Computed values

We ran PBEsol on YMoN3 [Ama2] (+1.5% biaxial strain in the (010) plane) (remark: doubtful) and found that its mean electronic relative permittivity is 8.514 and its long-wavelength refractive index (mean over directions) is 2.918.
We ran r2SCAN on ordered Sc0.25In0.5Ga0.25N [C2/m] (-1.5% biaxial strain in the (010) plane) and found that its lattice constant a is 10.42 Å, its lattice constant b is 3.227 Å, its lattice constant c is 5.461 Å, its density is 7.349 g/cm³, its mean distance to the nearest neighbour is 2.195 Å and its shortest distance from Ga to its first shell of neighbours is 2.171 Å.
We ran PBEsol+SOC on GaNb2 [I4/mmm] and found that its density of states within about 0.2 eV of the Fermi level is 0.978 states/eV per atom and its mean Fermi velocity is 2.890 10⁵ m/s.
When ZrHf2Ca3O9 [Cmmm] is calculated with AK13, the calculated band gap is 4.33 eV.
We ran MS-B86bl on RhMoZrHf [P4mm] and found that its volume is 17.7 Å³ per atom.
When AgSc2AsSe2 [I-4m2] is calculated with r2SCAN, the mean electronic relative permittivity is 6.864 and the long-wavelength refractive index (mean over directions) is 2.620.
We ran r²SCAN+SOC on MgHf2Ir [Fm-3m] and found that its density of states within about 0.2 eV of the Fermi level is 0.812 states/eV per atom and its mean Fermi velocity is 2.543 10⁵ m/s.
When Pb4SnSeTe4 [C2/m] (+2% uniaxial strain along [001]) is calculated with HSE06, the longest distance from Sn to its first shell of neighbours is 3.183 Å and the mean transverse strain is -0.639 %.
When Hf3Zr2TiAu3Cu3 [Cmm2] is calculated with PBEsol (remark: doubtful: it relaxed to a cell whose proportions differ from the given one's by over 8%), the density of states within about 0.4 eV of the Fermi level is 0.538 states/eV per atom, the shear modulus (Hill average) is 62.15 GPa, the Young's modulus (Hill average) is 163.1 GPa, the highest zone-centre vibration of the computed cell is 238.2 cm⁻¹, the energy of mixing from HfTiAuCu and HfZrAuCu in the P4mm structure is 8.861 meV/atom and the Poisson's ratio (Hill average) is 0.312.
We ran PBEsol+DMFT on Ru3Ni2 [R-3m] (on the lattice of Ni2Cu3) and found that its largest lasting moment of a d shell in the paramagnet is 0.151 μB, its largest instantaneous moment of a d shell is 1.548 μB and its mass enhancement of the quasiparticles is 1.316.
We ran HSE06 on TlCl [Cmcm] and found that its calculated band gap is 3.05 eV. Experimentally, TlCl (CsCl structure, Pm-3m) has a band gap of 3.25 eV (4.2 K, indirect, X6+ to R6-).
When InMn [P6/mmm] is calculated with HSE12, the lowest optical phonon at the zone centre (negative if imaginary) is 52.36 cm⁻¹.
When ordered Sc2Hf0.5Ti0.5Ir3 [C2/m] (+0.5% biaxial strain in the (100) plane) is calculated with r2SCAN, the lattice constant a is 8.783 Å, the lattice constant b is 6.847 Å, the lattice constant c is 6.973 Å, the density is 13.03 g/cm³, the mean distance to the nearest neighbour is 2.747 Å and the shortest distance from Sc to its first shell of neighbours is 2.757 Å.
We ran N12 on AlAuI4 [I-4] and found that its formation energy is -0.41 eV per atom.
When ordered Mg0.2Cd0.8S [R3m] (-3.6% biaxial strain in the (11-20) plane) is calculated with vdW-DF2, the volume is 26.1 Å³ per atom.
We ran LDA on Cu3AsSe4 [P-43m] and found that its bulk modulus is 78 GPa.
We ran HSE06 on Bi2Ni2LaBa [P-3m1] and found that its calculated band gap is 0.00 eV.
When ordered InSiTe1.5S1.5 [Cm] is calculated with HSE06+D3(BJ), the volume is 24.9 Å³ per atom.
When AlB2N3 [Cm] (at 4 GPa) is calculated with DD-r²SCANH, the calculated band gap is 4.75 eV.
When GaTa8 [I4/mmm] is calculated with HSE06, the formation energy is -0.09 eV per atom.
We ran PBEsol on TlGeP [P3m1] (remark: without LO-TO splitting) and found that its highest zone-center phonon frequency is 346 cm⁻¹.
When CsIBr6 [R-3m] is calculated with LDA, the formation energy is -0.85 eV per atom.
When Mo2Zn [P-3m1] is calculated with HSE06, the volume is 15.0 Å³ per atom.
We ran BEEF-vdW on CaLi [Pm-3m] and found that its density of states within about 0.2 eV of the Fermi level is 0.955 states/eV per atom and its mean Fermi velocity is 5.236 10⁵ m/s.
When In2TlKCl4 [P2/m] is calculated with TASK (remark: doubtful), the hole mass (harmonic mean over directions) is 0.511 m_e.
We ran HSE12s on Pd3Mo [P63/mmc] and found that its calculated band gap is 0.00 eV.
When Mg3Y4Al [P4/mmm] is calculated with LDA, the density of states within about 0.2 eV of the Fermi level is 0.920 states/eV per atom.
We ran r2SCAN on TiMnIrNi [Pmmm] (remark: not the ground state) and found that its volume is 13.5 Å³ per atom.
We ran HSE06 on CuSrSbF [P4/nmm] and found that its lowest optical phonon at the zone centre (negative if imaginary) is 68.56 cm⁻¹.
We ran PBEsol on BaO3 [Aea2] and found that its transverse speed of sound in a polycrystal is 1.952 km/s and its elastic Debye temperature is 257.5 K.
We ran HSE06 on Al3N2P [Imm2] (+0.8% biaxial strain in the (001) plane) and found that its calculated smallest direct gap is 0.556 eV.
When ordered GeS0.2Se0.8 [I4/mmm] is calculated with MACE-MPA-0 (machine-learned potential), the elastic constant C44 is 17.87 GPa, the Poisson's ratio (Hill average) is 0.276, the longitudinal speed of sound in a polycrystal is 4.442 km/s, the transverse speed of sound in a polycrystal is 2.471 km/s and the elastic Debye temperature is 291.3 K.